Task: estimate the r2SCAN+rVV10 result for Fr3Sn2Br9 in P-3m1.
Answer: permittivity at 633 nm (ε1) 2.9 and permittivity at 633 nm (ε2) 0.45

Q: What does r2SCAN+rVV10 give for FrAuI2Cl in #139?
A: The energy above hull is 7 meV/atom, the density is 6.27 g/cm³ and the formation energy with spin-orbit coupling is -0.953 eV/atom.